MnRuAs [P-62m, No. 189] | DFT-r2SCAN | electrons per atom (filled shells, As 4p): 3.7 | band centre from the Fermi level (filled shells, As 4p): -5.18 eV
ScCuGa2 [Pnma] | DFT-r2SCAN | electrons per atom (filled shells, Ga 4p): 2.5 | band centre from the Fermi level (filled shells, Ga 4p): -3.66 eV
C13H13N3O6 [P-1] | r2SCAN+rVV10 | electrons per atom (filled shells, C 2p): 2.7 | band centre from the valence band top (filled shells, C 2p): -4.38 eV | electrons per atom (filled shells, H 1s): 0.7 | band centre from the valence band top (filled shells, H 1s): -4.65 eV | electrons per atom (filled shells, O 2p): 4.4 | band centre from the valence band top (filled shells, O 2p): -3.00 eV
K3Mg2CdH9 [P-3m1] | DFT-r2SCAN | electrons per atom (filled shells, K 3p): 6.0 | band centre from the valence band top (filled shells, K 3p): -13.43 eV | electrons per atom (filled shells, Cd 4d): 10 | band centre from the valence band top (filled shells, Cd 4d): -7.91 eV | electrons per atom (filled shells, H 1s): 1.6 | band centre from the valence band top (filled shells, H 1s): -2.50 eV
TlSrUCl6 [P-31c, No. 163] | r2SCAN+U | electrons per atom (filled shells, Cl 3p): 5.5 | band centre from the valence band top (filled shells, Cl 3p): -4.05 eV
CaYAuTe3 [Pnma] | r2SCAN+rVV10 | electrons per atom (filled shells, Y 4d): 1.9 | electrons per atom (filled shells, Au 5d): 9.8 | band centre from the valence band top (filled shells, Au 5d): -4.35 eV | electrons per atom (filled shells, Te 5s): 1.8 | band centre from the valence band top (filled shells, Te 5s): -11.22 eV | electrons per atom (filled shells, Te 5p): 4.8
La4CN [P2/m, No. 10] | r2SCAN+rVV10 | electrons per atom (filled shells, N 2p): 3.8 | band centre from the Fermi level (filled shells, N 2p): -3.32 eV
ScNiRuSn [F-43m, No. 216] | DFT-r2SCAN | electrons per atom (filled shells, Sn 5s): 1.3 | band centre from the Fermi level (filled shells, Sn 5s): -8.72 eV | electrons per atom (filled shells, Sn 5p): 3.0 | band centre from the Fermi level (filled shells, Sn 5p): -3.95 eV
K2AgPbCl5 [Cmc21, No. 36] | r2SCAN+rVV10 | electrons per atom (filled shells, K 3p): 6.0 | band centre from the valence band top (filled shells, K 3p): -12.37 eV | electrons per atom (filled shells, Ag 4d): 9.9 | band centre from the valence band top (filled shells, Ag 4d): -1.83 eV | electrons per atom (filled shells, Pb 6s): 2.0 | band centre from the valence band top (filled shells, Pb 6s): -6.54 eV
HfFeSi2 [Pnma, No. 62] | DFT-r2SCAN | electrons per atom (filled shells, Hf 5d): 3.3 | band centre from the Fermi level (filled shells, Hf 5d): -3.23 eV | electrons per atom (filled shells, Fe 3d): 7.1 | band centre from the Fermi level (filled shells, Fe 3d): -1.91 eV | electrons per atom (filled shells, Si 3p): 2.8 | band centre from the Fermi level (filled shells, Si 3p): -4.29 eV
Sr4Rh [Cmmm, No. 65] | r2SCAN+rVV10 | electrons per atom (filled shells, Rh 4d): 9.2 | band centre from the Fermi level (filled shells, Rh 4d): -1.66 eV
LaYPdAu [Amm2, No. 38] | DFT-r2SCAN | electrons per atom (filled shells, La 5d): 2.2 | band centre from the Fermi level (filled shells, La 5d): -2.40 eV | electrons per atom (filled shells, La 4f): 0.2 | band centre from the Fermi level (filled shells, La 4f): -2.29 eV | electrons per atom (filled shells, Y 4d): 1.9 | band centre from the Fermi level (filled shells, Y 4d): -2.09 eV
CsRb2Tl3Br6 [C2/m, No. 12] | r2SCAN+rVV10 | electrons per atom (filled shells, Tl 6p): 0.8 | electrons per atom (filled shells, Br 4p): 5.6 | band centre from the valence band top (filled shells, Br 4p): -1.31 eV
CsTlThBr6 [P-31c] | r2SCAN+rVV10 | electrons per atom (filled shells, Th 5f): 0.6 | band centre from the valence band top (filled shells, Th 5f): -0.93 eV | electrons per atom (filled shells, Br 4p): 5.4 | band centre from the valence band top (filled shells, Br 4p): -1.26 eV
Nb3AlC2 [P63/mmc] | DFT-r2SCAN | electrons per atom (filled shells, Nb 4d): 4.1 | band centre from the Fermi level (filled shells, Nb 4d): -3.58 eV | electrons per atom (filled shells, Al 3p): 2.1 | band centre from the Fermi level (filled shells, Al 3p): -3.06 eV | electrons per atom (filled shells, C 2p): 3.2 | band centre from the Fermi level (filled shells, C 2p): -4.61 eV
TiTaGeC [P-6m2, No. 187] | DFT-r2SCAN | electrons per atom (filled shells, Ge 4p): 2.8 | band centre from the Fermi level (filled shells, Ge 4p): -3.61 eV | electrons per atom (filled shells, C 2p): 3.3 | band centre from the Fermi level (filled shells, C 2p): -4.53 eV